DFT results

Sc2InAlN4 [R-3m], +1.5% biaxial strain in the (0001) plane by r2SCAN meta-GGA (remark: without LO-TO splitting) → highest Γ-point phonon frequency 673 cm-1
Co3Ni2Cu [No. 123] by HSE06 hybrid DFT → lowest ω_opt(Γ) (< 0 if imaginary) 84.91 cm-1